Calculated properties

Within r2SCAN, the S-In pair (SGe–InGe) in diamond-cubic germanium (at the measured lattice, charge +1, atom: S with 3 Ge at 2.46 to 2.47 Å and 1 In at 2.68 Å, part of the defect) is found to have a ground-state q_Bader(S) of -0.81 e.